At the LDA level, perovskite SrTiO3:Ca (4 Ca_Sr per 8 f.u.) (single quasirandom P1 structure, (110) thin film at a biaxial misfit strain of +2%, pseudocubic lattice parameters a ≤ b) (remark: not checked against measurements; the perovskite cell's tilts and polarity may come from its cation order; for one orientation of the dopants; the cell is polar, so this may be a frozen ferroelectric's response; omits the quantum motion that keeps real SrTiO3 non-polar; includes local shifts around the defects) shows an ionic polarization from formal charges of 28.3 μC/cm².
At the HSE06 level, w-ZnO:Mg with Mg at 4.17% of cation sites (zero external stress, random alloy modelled by one Zn46Mg2O48 SQS, no domain walls) (remark: not checked against measurements) shows a piezoelectric constant e33 of 1.18 C/m², a piezoelectric constant e31 of -0.57 C/m², a piezoelectric constant e15 of -0.44 C/m² and a piezoelectric constant e31,f of a clamped film of -1.14 C/m².
At the HSE06 on r2SCAN geometries level, an O atom (bonded to 3 In and 1 Zn at 1.99 to 2.30 Å) in reduced-density amorphous InGaZnO4 (ρ = 5.53 g cm⁻³) (no defects, quench #8) (remark: such values missed their lab check; a learned potential made the glass) shows a quadrupole coupling C_Q of ¹⁷O of -1.14 MHz.
According to PBEsol, Mg cluster with 2 atoms on H-covered Si(111), at one H per top Si atom (lowest-energy isomer identified, without surface reaction) (remark: the same calculation in r2SCAN+rVV10 missed its lab check) has a binding energy per atom against isolated adatoms (positive if bound) of 0.15 eV, an energy to detach one atom as an isolated adatom of 0.31 eV, an energy per atom relative to the bulk metal of 1.44 eV and a binding energy per atom against free atoms (positive if bound) of 0.28 eV.
At the TASK on r2SCAN geometries level, bulk InAs (F-43m) in which 3.7% of the arsenic sites are occupied by tellurium (impurity density 6.6×10²⁰ cm⁻³) (periodic impurity array (q = 0), undoped r2SCAN+rVV10 latt. params., w/o SOC) (remark: the same calculation in HSE06 missed its lab check) shows a calculated change in the band gap (undoped host with as many electrons in jellium) of -0.023 eV.
According to ωB97M-V//ωB97X-D3(BJ), gaseous RhF(OH) (name: fluoro(hydroxo)rhodium) has a Rh 4d share of the extra electron's orbital in the relaxed anion of 53 %, a Rh 5s share of the extra electron's orbital in the relaxed anion of 38 %, a O 2p share of the extra electron's orbital in the relaxed anion of 4 % and a root-mean-square radius of the extra electron's orbital in the relaxed anion of 1.5 Å.
According to r2SCAN+rVV10, EtOH adsorbed on α-cristobalite SiO2(101) with 2.4 OSiMe3 and 2.4 OH per nm² (undissociated, 0.61 molecules/nm²) (remark: not checked against measurements; one of several forms of this termination) has an adsorption energy (negative if bound) of -0.81 eV.
At the r²SCAN level, interstitial In in HfO2 [Pca21] (in the lowest form on its migration path) (remark: a rival form or path lies close; not checked against measurements) shows a lowest principal value of the elastic dipole (positive if it expands the crystal) (charge +1, Fermi level at the valence band top) of 19.5 eV, a middle principal value of the elastic dipole (positive if it expands the crystal) (charge +1, Fermi level at the valence band top) of 29.8 eV and a highest principal value of the elastic dipole (positive if it expands the crystal) (charge +1, Fermi level at the valence band top) of 34.5 eV.
At the HISS level, N on O's site in amorphous In-Ga-Zn oxide (In:Ga:Zn = 4:2:3) (at an O site originally bonded to Ga at 1.88 Å, Zn at 2.05 Å, Zn at 2.06 Å, In at 2.41 Å) (remark: a learned potential made the glass; not checked against measurements, and a related check on crystals missed; a single hole may be bound too weakly; one site in one model) shows an effective correlation energy U of -0.55 eV.
According to optB88-vdW//r2SCAN+rVV10, the reaction Hf(NEtMe)4 → C12H31HfN4* + H* (by C-H scission; Hf(NEtMe)4 = tetrakis(ethylmethylamido)hafnium) at a full inhibitor layer of ethanol (bound by EtOH → C2H5O* + ½ H2; 6.7 per nm²) on clean W(110) surface (surface cell area 1.48 nm²) (remark: not checked against measurements; the inhibitors move aside, over an unknown barrier) has a reaction energy (from the separated reactants to the adsorbed products) of 0.62 eV.
According to harmonic transition-state theory on optB88-vdW//rev-vdW-DF2, the reaction AlH(CH3)2Cl* + TiCl3* → Al(CH3)2Cl* + TiHCl3* on Al-terminated Al3Ti(110) (remark: the same calculation in rev-vdW-DF2 missed its lab check on barriers; further bonds break past the saddle) has a log10 of the forward rate constant in s⁻¹ (200 °C, per site at unit coverages) of 6.3, a log10 of the forward rate constant in s⁻¹ (300 °C, per site at unit coverages) of 7.5 and a log10 of the forward rate constant in s⁻¹ (400 °C, per site at unit coverages) of 8.4.
According to ωB97M-V//ωB97X-D3(BJ), the gas-phase dissociation SnF4(py)⁺ (in loosely held pieces) → SnF4⁺ + pyridine (py: pyridine) (remark: not checked against measurements) has a dissociation energy at 0 K of 5.13 eV.
According to RPBE//rev-vdW-DF2, the RhSi(011) surface reaction SiCl2OC(CH3)(CHC(CH3)(O)) → SiClOC(CH3)(CHC(CH3)(O)) + Cl (all species adsorbed, Si termination, MnP prototype, axes b < a < c) has an activation barrier from the adsorbed reactant of 0.02 eV.
According to transition-state theory on r2SCAN+rVV10, a single Al adatom on Al(111) with Ta in a quarter of its top layer (remark: not checked against measurements; the added element's arrangement is assumed; the prefactor is assumed, and may be tenfold off) has a rate per path of exchange with a surface atom (25 °C) of 1100 s⁻¹, a rate per path of exchange with a surface atom (100 °C) of 81000 s⁻¹, a rate per path of exchange with a surface atom (250 °C) of 1e+07 s⁻¹ and a rate per path of exchange with a surface atom (400 °C) of 1.6e+08 s⁻¹.
According to harmonic transition-state theory on RPBE//rev-vdW-DF2, cyclo[C(CHCH3)CHCHCHCH]* + O* → cyclo[C(CHCH2)CHCHCHCH]* + OH* on Co(0001) has a log10 of the forward rate constant in s⁻¹ (200 °C, per site at unit coverages) of 0.9, a log10 of the forward rate constant in s⁻¹ (300 °C, per site at unit coverages) of 2.9, a log10 of the forward rate constant in s⁻¹ (400 °C, per site at unit coverages) of 4.4 and a log10 of the backward rate constant in s⁻¹ (300 °C, per site at unit coverages) of 4.7.
At the RPBE//PBE0-D3(BJ) level, the gas-phase reaction Al(C2H5)2(CH3O) → AlH(C2H5)2 + HCHO (remark: the same calculation in ωB97M-V missed its lab check on main-group barriers; the saddle lies below the separated products) shows an activation enthalpy at 298 K (one step) of 171.0 kJ/mol.
According to rev-vdW-DF2 with HSE06 band edges, Pb substituting for Zr in ZrO2 [P4_2/nmc, #137] (Δμi = 0 for all elements, relative to the elemental phases) (remark: not checked against measurements) has a formation energy with Fermi level in mid gap of 8.36 eV and a most stable charge with Fermi level in mid gap of 0.00 e.
At the ωB97M-V without VV10//ωB97X-D3(BJ) level, gaseous SnHEt2 (name: diethylhydridotin) shows a dipole moment of 0.82 D.
At the DD-PBE0 on r2SCAN geometries level, an extra Na atom in organosilicate glass (SiCOH) with one methyl group to each Si (Fermi level at mid-gap) (remark: not checked against measurements; the glass is a bond-switching model) shows a most stable charge state of 1 e.
According to transition-state theory on ωB97M-V//r2SCAN+rVV10, the reaction C3H9Si* + H2O → C3H10OSi + H* at a full inhibitor layer of (dimethylamino)trimethylsilane (bound by SiMe3(NMe2) + H* → SiC3H9* + C2H7N; 2.7 per nm²) on amorphous Al2O3 with 7.2 OH per nm² (1.11 nm² cell, gas at 10 Pa) (remark: r2SCAN+rVV10 missed its lab check on layers' densities and losses; a higher saddle may lie on the way; a lower path may exist; one patch of a glass that a learned potential made; the slab has a lower form; with estimated vibrations) has a log10 of the rate constant of the reaction from the adsorbed state in s⁻¹ (250 °C) of -5.2.
At the r2SCAN+rVV10 level, a shorted capacitor of polar (Pca21) Hf0.5Zr0.5O2 (001) between Mo(110) electrodes (8 cation planes thick, ordered alloy, bcc Mo strained to fit the film, abrupt single-domain model, polarization counted from cubic fluorite, with Y in place of all the outermost cations and 1/2 O removed for each outermost cation at its top interface, polarized away from the top interface) (remark: not checked against measurements) shows an out-of-plane zero-field polarization of the structure in the film's middle (counted from cubic fluorite) of 36.5 μC/cm², an electric displacement field in the film's middle of 32.1 μC/cm², an out-of-plane strain in the film's middle (relative to the bulk at the same in-plane lattice) of 0.5 % and a mean out-of-plane polar cation-anion offset in the bulk of 0.29 Å.
At the DD-r2SCAN level, Nb substituting for Ga in GaN (total magnetic moment 1 μB for q = +1 and 2 μB for q = 0) shows a mass-weighted displacement ΔQ between the charge states (+1/0) of 1.25 amu^½ Å and a largest displacement of an atom between the charge states (+1/0) of 0.10 Å.
According to rev-vdW-DF2, the reaction Mo(N(CH3)2)* → Mo(CH3NCH2)* + H* on Mo(111) (remark: this method puts whole depositions too far uphill) has a reaction energy (each species adsorbed separately) of -0.02 eV.
At the rev-vdW-DF2 with spin-orbit coupling level, an R-stacked bilayer of trigonal prismatic WS2 with the top-layer anions directly above the bottom-layer metal atoms (compressed along the stacking direction at 0.5 GPa, stacking written bottom first, anions in caps) (remark: not checked against measurements) shows a splitting of the top two valence bands at K of 79 meV and a mean electrostatic potential at the upper layer's atoms minus the lower's of -67.6 mV.
According to PBE0-D3(BJ)//ωB97X-D3(BJ), the gas-phase dissociative ionization e⁻ + WCpH2 → WH2⁺ (rearranged) + Cp + 2 e⁻ (remark: not checked against measurements; a ground state's spin is unsure) has a thermochemical threshold energy at 0 K of 12.50 eV.
At the B3LYP-D4/C-PCM with no outer waters level, the aqueous [Sn(C2H6O7P2)(H2O)3] complex (roughly square pyramidal, singlet, ligand bound by 2 phosphoryl O, protonated at alcohol O and phosphoryl O ×2; ligand, in any protonation state: 1-hydroxyethane-1,1-diphosphonate) shows a O-H bond length of the most positive H of 0.974 Å, a zero-point energy of 472.2 kJ/mol and a coordination number of Sn of 5.
According to ωB97M-V//ωB97X-D3(BJ), gaseous SiBr3 (name: tribromosilyl radical) has a change in the cation's energy on relaxing from the neutral's geometry of -1.13 eV and a change in the anion's energy on relaxing from the neutral's geometry of -0.96 eV.
According to HISS, a Se vacancy near the interface of amorphous HfO2 on monolayer WSe2 (at a depth of 1.6 Å in single-layer WSe2 from interface 1) (remark: one site in one model; shallow levels aren't counted) has a stable charge with the Fermi level at the VBM of monolayer WSe2 of 0.00 e and a stable charge with the Fermi level at the CBM of monolayer WSe2 of -2 e.
According to r²SCAN, an In atom (bonded to 5 O and 1 H; to 6 O without the defect; 2.20 Å from the defect) at an O vacancy holding one H (charge +1; as H on metal; the missing O was bonded to 2 In and 1 Zn; nearest metals In at 2.0 Å, Zn at 2.1 Å, In at 2.2 Å, In at 3.1 Å and Zn at 3.7 Å) in amorphous In-Zn oxide (In:Zn = 1:1) (remark: such values missed their lab check, which had only other elements; a learned potential made the glass) has a quadrupole coupling C_Q of ¹¹⁵In of 241 MHz and a field-gradient asymmetry η of 0.07.
At the PBEsol ΔSCF on HSE06 geometries level, an O atom (bonded to 2 Si at 1.63 Å with an angle of 128°; 3.2 Å from the defect's centre; 2.1 Å into the amorphous SiO2 from the interface) at an O dangling bond (backed by one Si) with Cl in place of the O (charge 0; 4.0 Å into the amorphous SiO2 from the interface) in a stack of SiO2 on Si(001) (remark: atoms' shifts narrowly missed their lab check; one small model of the interface) shows a core-level O 1s binding-energy shift (relative to the mean line inside the amorphous SiO2 without the defect) of -0.56 eV, an initial-state part of the O 1s shift (relative to the mean line inside the amorphous SiO2 without the defect) of 0.01 eV and a final-state (screening) part of the O 1s shift (relative to the mean line inside the amorphous SiO2 without the defect) of -0.57 eV.
At the r2SCAN+rVV10 level, the band of the symmetric C-H stretch of CH3 bonded to Si (3 modes per cell) at the reacting site after the step C-H* + SiMe3(NMe2) → C-SiMe3* + HNMe2 on diamond (111) face with all top-layer carbon atoms singly terminated by hydrogen (0.9 nm² surface cell) (remark: not checked against measurements; the product may have lower forms) shows an infrared intensity (per cell, field normal to the surface) of 17 km/mol.
According to ωB97M-V//r2SCAN+rVV10, the reaction [C2H2N3]* + Hf(NMe2)4 → NMe2* + [C2H2N3]Hf(NMe2)3 (Hf(NMe2)4 = tetrakis(dimethylamido)hafnium) at a full inhibitor layer of 1,2,4-triazole (bound by triazole + NH2* → C2H2N3* + NH3; 3.4 per nm²) on amorphous Si3N4, surface groups: 4.3 NH2/nm² + 4.3 NH/nm² (surface cell area 1.16 nm²) (remark: not checked against measurements; its edge-sharing tetrahedra may be unusually reactive; one patch of a glass that a learned potential made; the slab has a lower form) has a transition-state energy (relative to the separated reactants) of 0.26 eV, an activation barrier (from the adsorbed state) of 1.54 eV, a reaction energy (from the separated reactants to the adsorbed products) of -2.04 eV and a reaction energy (from the separated reactants to the separated products) of -0.96 eV.